| Crystal | Space group | Case | Theory | Remark | Result |
|---|---|---|---|---|---|
| clean Ir(111) surface | - | band of the antisymmetric C-H stretch of CH3 bonded to Si (6 modes per cell) at the reacting site before the step SiMe3* → SiMe2* + Me* (earlier: SiMe3(NMe2) dissociates at its bond to NMe2), slab model with a cell area of 1.0 nm² | rev-vdW-DF2 | such values missed their lab check in r2SCAN+rVV10 | harmonic wavenumber (intensity-weighted mean) 2988 cm-1 |
| boron nitride (BN) | F-43m, No. 216 | N on the B site (N_B), charge +1, spin 1/2, about C3v symmetry, nucleus: N with 3 N at 1.46 Å, part of the defect, 2.03 Å from the atom with the most spin | hybrid DFT (HSE06) | - | isotropic ¹⁴N hyperfine coupling a 129 MHz; axial ¹⁴N hyperfine coupling b (A∥ = a + 2b) 19.0 MHz; quadrupole coupling eQVzz/h of ¹⁴N -7.29 MHz; field-gradient asymmetry η 0.00; net spin on the atom (in its Voronoi cell) 0.305 electrons; net s spin on the atom (in its PAW sphere) 0.042 electrons |
| α-aluminum(III) oxide | R-3c, No. 167 | Zr on the Al site (Zr_Al), charge-neutral paramagnetic centers with 1 unpaired electron, N_def = 1×10^20 cm^-3 | r2SCAN + T-matrix and Boltzmann transport | this method missed its lab check; leaves out scattering by the defect's spin or reorientation | mean phonon-defect scattering rate from the mass change alone (2 THz) 0.50 ns⁻¹; mean phonon-defect scattering rate from the mass change alone (3 THz) 3.7 ns⁻¹; mean phonon-defect scattering rate from the mass change alone (4 THz) 23 ns⁻¹; mean phonon-defect scattering rate from the mass change alone (6 THz) 210 ns⁻¹; mean phonon-defect scattering rate from the mass change alone (8 THz) 85 ns⁻¹; mean phonon-defect scattering rate from the mass change alone (12 THz) 42 ns⁻¹ |
| the reaction Co(iPr-dad)2* → Co(CH3CH(CH3)NCHCNCH(CH3)CH3)(iPr-dad)* + H* on Co/Si-terminated CoSi(100) precovered with 10.2 H per nm² | - | 1.56 nm² cell, iPr-dad: 1,4-diisopropyl-1,4-diazabutadiene | rev-vdW-DF2 | this method missed its lab check on clean surfaces' barriers; it binds differently on the clean surface | energy of the transition state less that on the clean surface, both relative to the gas 1.59 eV |
| interstitial H near the interface of pseudomorphic Ge on Si(001) | - | d = 7.3 Å into Ge from interface 1, 2-fold Ge coordination for q = +1, 1-fold for q = -1 | hybrid DFT (HSE06) | one site in one model; a charge may be bound only by the small cell | net spin moment (charge state 0) 1 μB; length of the H atom's shortest bond, to Ge (charge state 0) 1.654 Å; intrinsic atomic orbital (IAO) charge of the H atom (charge state 0) -0.08 e; largest Hirshfeld spin of one atom, on Ge (charge state 0) 0.11 μB |
| diamond-cubic Ge | Fd-3m | P on Ge's site next to Sb on Ge's site, net spin 1 μB at charge +1 and 0 μB at charge 0 | hybrid DFT (HSE06) | one charge is never the lowest (negative U); it has rearranged away from the named sites; the pair isn't bound at some charges; one vibration describes it poorly; such values missed their lab check | effective phonon energy (charge +1, along the +1/0 configuration coordinate) 17 meV; effective phonon energy (charge 0, along the +1/0 configuration coordinate) 19 meV |
| nickel monosilicide (NiSi) | Pnma, No. 62 | Ti randomly substituted for Ni, c = 12.0/100 per lattice site, or 24% relative to Ni sites only | DFT-PBEsol | the lattice partly rebuilt itself on relaxing; a cell changed shape, which a film might not allow | shortest distance from Ti to the nearest Ti 2.61 Å; shortest distance from Ti to the nearest Ni 2.47 Å; shortest distance from Ti to the nearest Si 2.39 Å; shortest distance from Ni to the nearest Ni 2.40 Å; shortest distance from Ni to the nearest Si 2.17 Å; shortest distance from Si to the nearest Si 2.37 Å |
| clean Si(111)-2×2 adatom surface | - | reaction Ga(C2H5)3(g) → Ga(C2H5)2* + C2H5* (dissociative adsorption; Ga(C2H5)2 goes to the Si rest atom and C2H5 to the Si adatom) at an adatom and the nearest rest atom (bare Si and bare Si), 1.54 nm² simulation cell | HSE06-D3(BJ)//r2SCAN+rVV10 | not checked against measurements | adsorption energy before reaction (negative if bound) -1.50 eV; reaction energy (from the separated reactants to the product) -3.09 eV |
| vanadium(III) nitride (VN) | P-6m2, No. 187 | Bi diffusion via vacancies, substitutional on the N site, paired with V_N | optB86b-vdW on r2SCAN geometries | not checked against measurements; a structure wasn't relaxed in its final electronic state; an upper bound; activation energies built on it missed their lab check | migration barrier (in all three dimensions) 4.19 eV; top of the highest hop in which the guest moves (above the lowest guest-vacancy pair) 1.55 eV |
| gas-phase abstraction Mo((CH3)3CN)2(N(CH3)2)2 + OH → Mo(CH3C(CH2)(CH3)N)((CH3)3CN)(N(CH3)2)2 + H2O | - | - | transition-state theory with Eckart tunneling on r2SCAN-D4//ωB97X-D3(BJ) | not checked against measurements; overstated, as the saddle lies below the reactants | log10 of the rate constant in cm³ molecule⁻¹ s⁻¹ (100 °C, high-pressure limit) -9.3; log10 of the rate constant in cm³ molecule⁻¹ s⁻¹ (200 °C, high-pressure limit) -9.8; log10 of the rate constant in cm³ molecule⁻¹ s⁻¹ (300 °C, high-pressure limit) -10.4; log10 of the rate constant in cm³ molecule⁻¹ s⁻¹ (400 °C, high-pressure limit) -10.8 |
| GeSe glass | - | reaction Ge-Se + H2 → Ge-H + H-Se of one molecule with one Ge-Se bond, at one 2.53 Å bond picked for a low transition state, with the attacked Ge bonded to 2 Se and 1 Ge, and the leaving Se to 2 Ge at an angle of 99° to the bond, with the molecule beside it, before it reacts | r2SCAN+rVV10 | a learned potential made the glass | Bader charge of the attacked Ge 0.58 e; Bader charge of the leaving Se -0.61 e; Bader charge of the molecule's attacking H -0.06 e; Bader charge of the transferred H 0.03 e |
| unmodified NiAl (110) surface | - | ordered monolayer of the alkyne C8H6 (R-C≡CH → RCC* + ½ H2, R = phenyl), molecular coverage 3.46 nm⁻², 2 per periodic cell | optB88-vdW on rev-vdW-DF2 geometries | not checked against measurements | reaction energy per molecule (from the uncoated surface and the gas, negative if favourable) -1.47 eV |
| GaSb (F-43m) with Te on 1.56% of the Sb sites (2.7×10²⁰ cm⁻³) | - | periodic array of neutral dopants, at the undoped r2SCAN+rVV10 lattice, no spin-orbit coupling | LAK on r2SCAN geometries | not checked against measurements | number of free electrons per dopant 1 |
| Mo3Al | Pm-3n | In on Mo's site | optB86b-vdW on r2SCAN geometries | not checked against measurements | solution energy (against bulk In and bulk Mo) 2.40 eV |
| bare 4H-SiC(11-20) | - | C atom (bonded to H and 2 C, and to C of the surface) of intact adsorbed aniline, coverage 0.93 per nm² | r2SCAN ΔSCF on r2SCAN+rVV10 geometries | not checked against measurements | core-level C 1s binding-energy shift (relative to C bonded to H and 2 C in gaseous aniline, 1.39 and 1.39 Å from its heavy neighbours) 0.64 eV; initial-state part of the C 1s shift (relative to C bonded to H and 2 C in gaseous aniline, 1.39 and 1.39 Å from its heavy neighbours) 2.50 eV; final-state (screening) part of the C 1s shift (relative to C bonded to H and 2 C in gaseous aniline, 1.39 and 1.39 Å from its heavy neighbours) -1.86 eV |
| an O vacancy near the interface of amorphous SiO2 on β-Ga2O3(-201) | - | 5.7 Å into the amorphous SiO2 from interface 1, at a site bonded to 2 Si | hybrid DFT (HSE06) | one site in one model; this method missed its lab check | isotropic Si-29 hyperfine coupling of the atom with the most spin (charge state +1) -266.4 MHz |
| amorphous In-Zn oxide (In:Zn = 2:1) | - | In atom (bonded to 5 O at 2.08 to 2.24 Å), defect-free, quenched sample 4 | r2SCAN with semicore states | such values missed their lab check, which had only other elements; a learned potential made the glass | quadrupole coupling C_Q of ¹¹⁵In 343 MHz |
| Ru(0001), with a quarter layer of O in hcp hollows (2×2) | - | C atom (bonded to 3 H and C) of intact adsorbed Si(nPr)(OMe)3, coverage 0.57 per nm² | RPBE ΔSCF on r2SCAN+rVV10 geometries | not checked against measurements | core-level C 1s binding-energy shift (relative to C bonded to 3 H and C in gaseous Si(nPr)(OMe)3, after adding the adsorbate-free surface's work function) -0.76 eV |
| antipolar Pbca phase of ZrO2 with Ba and Ta substituted on 3.12% and 6.25% of the cation sites, respectively | - | fully relaxed Zr29Ta2BaO64 supercell, one special quasi-random structure | r2SCAN+rVV10 | - | effective coordination number of Ta 6.7; mean bond length of Ta 2.050 Å; effective coordination number of Zr 6.8; mean bond length of Zr 2.150 Å; effective coordination number of Ba 7.1; mean bond length of Ba 2.504 Å |
| the gas-phase ligand exchange NbBr5 + BCl3 → NbBr4Cl + BBrCl2 | - | - | r2SCAN-D4//ωB97X-D3(BJ) | not checked against measurements | transition-state enthalpy at 298 K (relative to the separated reactants, singlet path, step 2 of 2) 18.6 kJ/mol |
| hydroxylated (-111) surface of monoclinic HfO2 with 2.3 terminal and 2.3 bridging OH groups per nm² | - | surface O atom (bonded to Hf, and to Si of the adsorbate; accepting an H bond from O; 0.1 Å above the adsorbate-free surface's top heavy atom) beside reacted SiMe2Cl2 (split into C2H6ClSi (on Hf and O) and Cl (on Hf)), 0.76 nm⁻² coverage | HSE06 ΔSCF on r2SCAN+rVV10 geometries | its lab check passed, but had no case like this; other products may be lower | core-level O 1s binding energy (from the vacuum level of the adsorbate-free surface, calibrated to one measured line) 535.77 eV; core-level O 1s binding-energy shift (relative to the substrate's own line) 0.57 eV |
| a-InGaZnO (In:Ga:Zn = 1:2:1) | - | O atom (bonded to 1 In and 3 Ga; 3.26 Å from the defect) at an O vacancy holding two H (charge +2; as one H on metal and a hydroxyl; the missing O was bonded to 2 Ga and 1 Zn; nearest metals Ga at 1.7 Å, Zn at 2.1 Å, Ga at 2.9 Å, Ga at 3.1 Å and Zn at 3.3 Å) | LAK on r2SCAN geometries | such values missed their lab check; a learned potential made the glass; includes a lasting rearrangement of the glass | quadrupole coupling C_Q of ¹⁷O 3.33 MHz |
| α-cristobalite SiO2 (101) slab, Si-CH3 coverage 4.9 nm⁻² | - | etch step (*O)3Si(CH3) + HF(g) + NH3(g) → (*O)3SiF + CH4(g) + NH3(g) (HF replacing CH3, with NH3 as the proton's relay), lateral cell size: 1.63 nm² | r2SCAN+rVV10 | - | highest occupied level of the slab (after the step, with any gaseous product gone, relative to vacuum) -7.53 eV; lowest unoccupied level of the slab (after the step, with any gaseous product gone, relative to vacuum) -0.75 eV; change in the cell's outward dipole (after the step, with any gaseous product gone, from the surface before the step) -0.20 e Å |
| Cu | Fm-3m | cleavage through a sheet of Zn on Cu sites in the (100) plane, 3.92 Zn per nm² or 1 per 4 primitive cells of the plane, neutral cell, cut between atomic planes 1.79 Å apart | DFT (r2SCAN) | - | rigid separation energy (at a rigid opening of 0.25 Å) 0.247 J/m²; rigid separation energy (at a rigid opening of 0.45 Å) 0.645 J/m²; rigid separation energy (at a rigid opening of 0.56 Å) 0.889 J/m²; rigid separation energy (at a rigid opening of 0.65 Å) 1.090 J/m²; rigid separation energy (at a rigid opening of 0.9 Å) 1.614 J/m²; rigid separation energy (at a rigid opening of 1.4 Å) 2.396 J/m² |